Simulation summary

amorphous HfO2 between W(110) electrodes, Hf atom (bonded to 4 O at 1.99 to 2.44 Å and 3 W at 2.92 to 3.69 Å; 2.7 Å into the amorphous HfO2 from the electrode's outer plane) in a stack by PBEsol ΔSCF on r2SCAN geometries (remark: atoms' shifts narrowly missed their lab check; one small model of the interface; the stack has a lower, rebuilt form; a final state screened by an electron from the metal, up to 1 eV under the poorly screened one; the oxide's binding energies are probably too high) → Hf 4f binding energy relative to gas-phase HfF4 (solid referenced to the Fermi level, gas to the vacuum level) -9.07 eV
pyridine adsorbed on Mo(110), with half a layer of O in threefold hollows (2×1), not dissociated, surface concentration 0.89E14 cm-2 by rev-vdW-DF2 → length of the shortest adsorbate-to-surface N-Mo bond 2.33 Å
reaction of adsorbed H2 with adsorbed Cl to form adsorbed HCl and adsorbed H on Ni-terminated δ-Ni2Si(100) (unit cell with b < a < c) by RPBE//rev-vdW-DF2 (remark: not checked against measurements) → reaction energy E_rxn, non-interacting separate adsorbates 0.95 eV
clean Ru(0001), reaction Ru(tmm)(CO)3 → C7H5O3Ru* + H* (by C-H scission; Ru(tmm)(CO)3 = tricarbonyl(trimethylenemethane)ruthenium) at a full inhibitor layer of 1,3-dimethylimidazol-2-ylidene (bound by IMe → C5H7N2* + ½ H2; 3.8 per nm²), 1.57 nm² surface unit cell, gas-phase pressure of 10 Pa by transition-state theory on optB88-vdW//r2SCAN+rVV10 (remark: not checked against measurements; from a constrained structure, not a true saddle; the final products' energy is unknown; with estimated vibrations) → log10 of the net turnover frequency in s⁻¹ at 150 °C, neglecting competing reactions -45.2, log10 of the net turnover frequency in s⁻¹ at 250 °C, neglecting competing reactions -36.8, log10 of the net turnover frequency in s⁻¹ at 350 °C, neglecting competing reactions -31.1